* atomic N adsorbed on clean Cu(111), coverage of 1.14 nm⁻²: rev-vdW-DF2 shortest N-Cu bond length between adsorbate and surface 1.83 Å